Calculated properties

Q: What does r²SCAN give for Gd2IrO6(120) (space group P212121) (terminated by half a layer of O, with half a layer of O, O, IrO, O, Gd2IrO7 and Gd beneath)?
A: The filled surface states above valence top is 0.51 eV and the tensile surface stress averaged over directions is 1.3 N/m.